First-principles data

Compound; Case; Theory; Remark; Result
β polymorph of Ga2O3 (C2/m) with 9.5×10²⁰ fluorine atoms per cm³ in place of 1.67% of its oxygen atoms; charge-neutral periodic doping, site bonded to 3 gallium atoms (1 tetrahedral), cell fixed to the undoped r2SCAN lattice, dopant site symmetry m, no spin-orbit interaction; TASK on r2SCAN geometries; "not checked against measurements; another form is close in energy, and other methods may prefer it"; Fermi level relative to the conduction band minimum 0.965 eV
Sb-substituted Si (Fd-3m, dopant site fraction 3.12%, dopant density 1.5×10²¹ cm⁻³); periodic dopants in charge state q = 0, undoped lattice parameters from r2SCAN, w/o SOC; HSE06 on r2SCAN geometries; not checked against measurements; Fermi level relative to the conduction band minimum 0.373 eV
1.5×10²¹ cm⁻³ Bi-doped Si3Ge (P-4m2 host, Ge-site dopant fraction 12.5%); ordered alloy, neutral dopants in a periodic supercell, undoped r2SCAN lattice parameters, without SOC; DFT (r2SCAN); not checked against measurements; "height of the Fermi level above the conduction band bottom for rigid-band doping of the pure crystal to the same free-electron density 0.539 eV; electronic density of states at EF from the undoped band structure, rigidly filled with the same number of conduction electrons 7e+21 per eV per cm³"
F-43m InP host with silicon incorporated at 3.7% of the indium lattice positions (7.3×10²⁰ cm⁻³); regular array of uncharged dopant atoms, r2SCAN+rVV10-optimized cell of the undoped host, spin-orbit effects omitted; LAK on r2SCAN geometries; not checked against measurements; "height of the Fermi level above the conduction band bottom for rigid-band doping of the pure crystal to the same free-electron density 0.840 eV; electronic density of states at EF from the undoped band structure, rigidly filled with the same number of conduction electrons 5.9e+21 per eV per cm³"
3C-SiC (F-43m) with Te on 6.25% of the Si sites (3.0×10²¹ cm⁻³); periodic array of neutral dopants, at the undoped r2SCAN lattice, no spin-orbit coupling; DFT (r2SCAN); "not checked against measurements; the Fermi level is uncertain"; Fermi level relative to the conduction band minimum 1.313 eV
heavily Sb-doped 4H-SiC (P6_3mc) with 6.25% substitution on the Si sublattice (3.0×10²¹ cm⁻³); charge-neutral periodic doping, quasicubic site bonded to 4 carbon atoms, cell fixed to the undoped r2SCAN lattice, dopant site symmetry 3m, no spin-orbit interaction; LAK on r2SCAN geometries; "not checked against measurements; another form is close in energy, and other methods may prefer it"; penetration of the Fermi level into the conduction band of the impurity-free host with as many electrons in a uniform positive background 0.541 eV
InGaZnO4 (R3m) containing 3.1×10²¹ cm⁻³ of Sn_In defects (25% of In sites); crystal with separate Ga and Zn layers, neutral dopants in a periodic supercell, undoped r2SCAN lattice parameters, without SOC; TASK on r2SCAN geometries; "not checked against measurements; the Fermi level is uncertain"; Fermi level relative to the conduction band minimum 1.893 eV
3C polytype of SiC (F-43m) in which arsenic substitutes for 1.56% of the silicon atoms (7.6×10²⁰ dopants per cm³); periodic dopants in charge state q = 0, undoped lattice parameters from r2SCAN, w/o SOC; LAK on r2SCAN geometries; not checked against measurements; Fermi level relative to the conduction band minimum 0.406 eV
bulk Ge (Fd-3m) containing Te_Ge defects at a site fraction of 0.781% (3.4×10²⁰ cm⁻³); neutral dopants arranged periodically, fixed undoped r2SCAN cell, without spin-orbit interaction, Ec evaluated at L; HSE06 on r2SCAN geometries; "not checked against measurements; dopant states pin the Fermi level, so the carrier count is an estimate"; "height of the Fermi level above the conduction band bottom for rigid-band doping of the pure crystal to the same free-electron density 0.381 eV; electronic density of states at EF from the undoped band structure, rigidly filled with the same number of conduction electrons 4.1e+21 per eV per cm³"
heavily selenium-doped InAs (F-43m, 1.1×10²¹ dopant atoms/cm³ on 6.25% of the arsenic sites); regular array of uncharged dopant atoms, r2SCAN+rVV10-optimized cell of the undoped host, spin-orbit effects omitted; HSE06 on r2SCAN geometries; "not checked against measurements; the sampled k-points may miss some valleys"; penetration of the Fermi level into the conduction band of the impurity-free host with as many electrons in a uniform positive background 1.519 eV
In2O3 (Ia-3) with H on 4.17% of the O sites (1.9×10²¹ cm⁻³); periodic array of neutral dopants, at the undoped r2SCAN lattice, no spin-orbit coupling; TASK on r2SCAN geometries; not checked against measurements; penetration of the Fermi level into the conduction band of the impurity-free host with as many electrons in a uniform positive background 1.611 eV
F-43m InP host with selenium incorporated at 1.56% of the phosphorus lattice positions (3.1×10²⁰ cm⁻³); regular array of uncharged dopant atoms, r2SCAN+rVV10-optimized cell of the undoped host, spin-orbit effects omitted; LAK on r2SCAN geometries; "not checked against measurements; the sampled k-points may miss some valleys"; Fermi level relative to the conduction band minimum 0.741 eV
GaN (P63mc) with Te on 2.78% of the N sites (1.2×10²¹ cm⁻³); periodic array of neutral dopants, at the undoped r2SCAN lattice, no spin-orbit coupling; HSE06 on r2SCAN geometries; not checked against measurements; penetration of the Fermi level into the conduction band of the impurity-free host with as many electrons in a uniform positive background 1.370 eV
F-43m GaAs host with silicon incorporated at 3.12% of the gallium lattice positions (6.9×10²⁰ cm⁻³); periodic dopants in charge state q = 0, undoped lattice parameters from r2SCAN, w/o SOC; HSE06 on r2SCAN geometries; "not checked against measurements; the sampled k-points may miss some valleys"; Fermi level relative to the conduction band minimum 0.715 eV
3C polytype of SiC (F-43m) in which bismuth substitutes for 1.56% of the silicon atoms (7.6×10²⁰ dopants per cm³); periodic dopants in charge state q = 0, undoped lattice parameters from r2SCAN, w/o SOC; DFT (r2SCAN); not checked against measurements; penetration of the Fermi level into the conduction band of the impurity-free host with as many electrons in a uniform positive background 0.422 eV
F-43m 3C-SiC with As impurities filling 3.12% of the Si sites (N_As = 1.5×10²¹ cm⁻³); periodic dopants in charge state q = 0, undoped lattice parameters from r2SCAN, w/o SOC; HSE06 on r2SCAN geometries; not checked against measurements; "height of the Fermi level above the conduction band bottom for rigid-band doping of the pure crystal to the same free-electron density 0.658 eV; electronic density of states at EF from the undoped band structure, rigidly filled with the same number of conduction electrons 3.9e+21 per eV per cm³"
InGaZnO4 (R3m) containing 1.4×10²¹ cm⁻³ of Ti_In defects (11.1% of In sites); crystal with separate Ga and Zn layers, neutral dopants in a periodic supercell, undoped r2SCAN lattice parameters, without SOC; TASK on r2SCAN geometries; "not checked against measurements; dopant states pin the Fermi level, so the carrier count is an estimate"; Fermi level relative to the conduction band minimum 0.539 eV
Br-doped ZnO (P63mc, 2.78% of O sites substituted, 1.2×10²¹ cm⁻³); periodic dopants in charge state q = 0, undoped lattice parameters from r2SCAN, w/o SOC; TASK on r2SCAN geometries; not checked against measurements; "height of the Fermi level above the conduction band bottom for rigid-band doping of the pure crystal to the same free-electron density 1.139 eV; electronic density of states at EF from the undoped band structure, rigidly filled with the same number of conduction electrons 2e+21 per eV per cm³"
F-43m 3C-SiC with Te impurities filling 3.7% of the Si sites (N_Te = 1.8×10²¹ cm⁻³); non-SOC calculation, ordered array of charge-neutral dopants, undoped r2SCAN cell parameters, dopant point group -43m; LAK on r2SCAN geometries; "not checked against measurements; another form is close in energy, and other methods may prefer it"; "height of the Fermi level above the conduction band bottom for rigid-band doping of the pure crystal to the same free-electron density 1.035 eV; electronic density of states at EF from the undoped band structure, rigidly filled with the same number of conduction electrons 6.2e+21 per eV per cm³"
ZnO (P63mc) with Nb on 6.25% of the Zn sites (2.6×10²¹ cm⁻³); periodic array of neutral dopants, at the undoped r2SCAN lattice, no spin-orbit coupling; HSE06 on r2SCAN geometries; not checked against measurements; "height of the Fermi level above the conduction band bottom for rigid-band doping of the pure crystal to the same free-electron density 1.760 eV; electronic density of states at EF from the undoped band structure, rigidly filled with the same number of conduction electrons 3.1e+21 per eV per cm³"
3C polytype of SiC (F-43m) in which bismuth substitutes for 0.926% of the silicon atoms (4.5×10²⁰ dopants per cm³); periodic dopants in charge state q = 0, undoped lattice parameters from r2SCAN, w/o SOC; DFT (r2SCAN); not checked against measurements; Fermi level relative to the conduction band minimum 0.301 eV
H-doped InGaZnO4 (R3m, 1.56% of O sites, 7.7×10²⁰ cm⁻³); crystal with Ga and Zn in separate layers, periodic array of neutral dopants, site beside 1 Ga and 3 Zn, at the undoped r2SCAN lattice, no spin-orbit coupling; TASK on r2SCAN geometries; "not checked against measurements; the Fermi level is uncertain"; Fermi level relative to the conduction band minimum 0.819 eV
F-43m InP host with tellurium incorporated at 3.12% of the phosphorus lattice positions (6.1×10²⁰ cm⁻³); regular array of uncharged dopant atoms, r2SCAN+rVV10-optimized cell of the undoped host, spin-orbit effects omitted; HSE06 on r2SCAN geometries; not checked against measurements; "height of the Fermi level above the conduction band bottom for rigid-band doping of the pure crystal to the same free-electron density 0.979 eV; electronic density of states at EF from the undoped band structure, rigidly filled with the same number of conduction electrons 3.7e+21 per eV per cm³"
heavily bismuth-doped SiGe (F-43m, 1.5×10²¹ dopant atoms/cm³ on 6.25% of the germanium sites); ordered alloy, neutral dopants in a periodic supercell, undoped r2SCAN lattice parameters, without SOC; DFT (r2SCAN); "not checked against measurements; the Fermi level is uncertain; the sampled k-points may miss some valleys"; Fermi level relative to the conduction band minimum 0.366 eV